GGA-PBEsol predicts that tetragonal BaZn2AgGa intermetallic (space group I4mm) has an electronic DOS in a window of about ±0.4 eV centered on the Fermi energy of 0.531 states/eV per atom, a VRH shear modulus G of 13.30 GPa, a Young's modulus (Voigt–Reuss–Hill average) of 36.94 GPa, a second-order elastic constant C11 of 100.5 GPa, a second-order elastic constant C12 of 15.72 GPa and a second-order elastic constant C13 of 48.27 GPa.
HSE gives tetragonal TaV intermetallic (space group P4/nmm) (2:2 superlattice) an electronic DOS in a window of about ±0.4 eV centered on the Fermi energy of 1.158 states/eV per atom.
rMS-RPBEl predicts that tetragonal LuScTi4Co6 intermetallic (space group I4/mmm) has an electronic DOS in a window of about ±0.4 eV centered on the Fermi energy of 0.475 states/eV per atom, a spin polarisation near the Fermi level of 57.08 % and a largest single-site spin moment (m_max) of 1.195 Bohr magnetons.
rev-vdW-DF2 predicts that tetragonal ytterbium cobalt germanide YbCo2Ge2 (space group I4/mmm) has an electronic DOS in a window of about ±0.4 eV centered on the Fermi energy of 0.558 states/eV per atom.
r²SCAN gives Cu3Al2NiO6 (space group C2/m) an electronic DOS in a window of about ±0.4 eV centered on the Fermi energy of 0.304 states/eV per atom, a spin polarisation near the Fermi level of 73.37 %, a highest phonon frequency at q = 0 for the cell used in the calculation of 745.2 1/cm, a largest single-site spin moment (m_max) of 1.362 Bohr magnetons and a ΔH_mix relative to CuNiO2 (R-3m) and CuAlO2 (R-3m) of -4.372 meV/atom.
r2SCAN+SOC predicts that trigonal Mo2CuAl9 intermetallic (space group P312) has an electronic DOS in a window of about ±0.4 eV centered on the Fermi energy of 0.450 states/eV per atom.
r²SCAN predicts that tetragonal lanthanum titanium oxide La6Ti3O2 (space group I4/mmm) has an electronic DOS in a window of about ±0.4 eV centered on the Fermi energy of 1.071 states/eV per atom.
HISS predicts that MgCdPt2In2 (space group P-4m2) has an electronic DOS in a window of about ±0.4 eV centered on the Fermi energy of 0.360 states/eV per atom and a ΔH_mix relative to MgPtIn (F-43m) and CdPtIn (F-43m) of -2.901 meV/atom.
LDA (VWN) gives TaTiW8 (space group P-1) an electronic DOS in a window of about ±0.4 eV centered on the Fermi energy of 0.507 states/eV per atom.
HSE gives trigonal Nb4V2CN5 (space group P3m1) an electronic DOS in a window of about ±0.4 eV centered on the Fermi energy of 0.236 states/eV per atom.
GGA-PBEsol gives rhombohedral titanium oxide TiO3 (space group R-3c) (lattice parameters set to IrO3 values) an electronic DOS in a window of about ±0.4 eV centered on the Fermi energy of 0.577 states/eV per atom, a spin polarisation near the Fermi level of -96.63 % and a largest single-site spin moment (m_max) of 0.662 Bohr magnetons.
r2SCAN+rVV10 gives monoclinic Mg6Hf2ZrIn3 intermetallic (space group C2/m) (external pressure of 4 GPa) an electronic DOS in a window of about ±0.4 eV centered on the Fermi energy of 0.395 states/eV per atom.